compound  symmetry  system  functional  remark  result
ZrC  Fm3̄m, No. 225  vacancy-mediated Pd diffusion, on Zr's site, paired with a vacancy of Zr  PBEsol on r2SCAN geometries  the same calculation in r2SCAN missed its lab check; a lower path may be missing  activation energy of diffusion at a fixed vacancy concentration 1.88 eV
Si dangling bond (backed by two O and one Si) with added S near the interface of SiO2 on Si(001) (model 2)  -  0.9 Å into the amorphous SiO2 from interface 1  hybrid DFT (HSE06)  one site in one model; one charge is only metastable; a lower structure may be missing; the passivant also bonds to other atoms; includes a wider rearrangement of the stack; its rebonding leaves an atom further out short of a bond; this method missed its lab check  defect level (+1/0) above EV of silicon -1.54 eV
monoclinic HfO₂  P2₁/c, No. 14  Sn_Hf-Hᵢ pair, net spin 0 μB at charge +1 and 1 μB at charge 0  hybrid DFT (HSE06)  one charge is never the lowest (negative U)  trap level Et − Ev (+/0) 4.46 eV; trap depth Ec − Et (+/0) 1.26 eV
ZrO₂  P4₂/nmc, No. 137  decohesion between adjacent (100) planes, tetragonal structure, cut between atomic planes 1.80 Å apart, with Zr and O outermost on both sides  DFT (r2SCAN)  -  traction at a rigid opening displacement of 0.15 Å 20.5 GPa; traction at a rigid opening displacement of 0.3 Å 30.1 GPa; traction at a rigid opening displacement of 0.45 Å 33.2 GPa; traction at a rigid opening displacement of 0.49 Å 33.3 GPa; traction at a rigid opening displacement of 0.6 Å 32.5 GPa; traction at a rigid opening displacement of 0.8 Å 28.9 GPa
CoSi  P2₁3, No. 198  one I atom captured by the Co monovacancy, I next to 6 Co and 7 Si, one Si atom moved from its own site to a site of Co, including the vacancy's formation, I taken from HI with release of H2, removed Co referred to the pure element  DFT (r2SCAN)  not checked against measurements  heat of solution without zero-point correction 10.05 eV; zero-point-corrected energy of solution ΔE_sol 10.08 eV
B1 MgO in which 1 Mg atoms are replaced by Zr and 2 more by Li, in 16 formula units  -  lowest arrangement found, stress-free, space group Cm, pseudocubic axes a ≤ b ≤ c, single domain at 0 K and fixed strain  DFT (LDA)  the same calculation in r2SCAN+rVV10 missed its lab check; r2SCAN+rVV10 misses the rise in permittivity seen in real (Be,Mg)O films  average static permittivity ⟨εs⟩ 11.8; static dielectric constant ε0 in the a direction 11.7; static permittivity εb 12.0; static dielectric constant along c 11.6
intermediate of the gas-phase ligand exchange Ta((CH3)3CN)(N(CH3)2)3 + BCl3 → Ta((CH3)3CN)(N(CH3)2)2Cl + BCl2N(CH3)2  -  singlet, with both the old and the new bonds  PBE0-D3(BJ)//ωB97X-D3(BJ)  not checked against measurements  298 K enthalpy referenced to the isolated reactants -171.2 kJ/mol
MoSi2  I4/mmm  interstitial Ir  DFT (r2SCAN)  -  Bader charge on Ir -3.18 e; magnetic moment on the Ir atom 0 μB; V_rel 28.4 Å³; d_min(Ir-Si) 2.17 Å; d_min(Ir-Mo) 2.68 Å
SiCl₃I* → SiCl₂I* + Cl* on the Sc/Si-terminated ScSi(010) surface (lattice constants c < a < b)  -  -  harmonic transition-state theory on optB88-vdW//rev-vdW-DF2  the same calculation in rev-vdW-DF2 missed its lab check on barriers; it probably has a faster way to split; only an estimate, as no saddle converged; a reactant or product has no intact minimum  log10 of the reverse rate coefficient in s⁻¹ per surface site at 300 °C, for unit coverages of the reacting species -25.0
Ge  -  Mnᵢ, at the measured lattice, charge +1, spin 2, about C3v symmetry, nucleus: Mn with 10 Ge at 2.46 to 2.89 Å, part of the defect and with the most spin  hybrid DFT (HSE06)  not checked against measurements  ⁵⁵Mn quadrupole coupling constant CQ -50.0 MHz; electric field gradient asymmetry parameter 0.00
TaN  P6̄m2, No. 187  vacancy-mediated Os diffusion, on N's site, paired with a vacancy of N, rich limits set by the pure elements or spontaneous vacancies, ignoring other compounds  DFT (r2SCAN)  this method missed its lab check; may not be converged with the cell's size; diffusion in real samples may be far faster  Ta-rich activation energy for diffusion via equilibrium vacancies 4.09 eV; N-rich activation energy for diffusion via equilibrium vacancies 6.75 eV
post-reaction complex of the ligand exchange In(C₂H₅)₂(CH₃) + Zn(C₂H₅)₂ → In(C₂H₅)₃ + Zn(C₂H₅)(CH₃) in the gas phase  -  singlet  ωB97X-D3(BJ)  -  entropy relative to the separated reactants at 298 K and 1 bar -191.1 J/(mol K); Hirshfeld fragment charge (first reactant) -0.06 e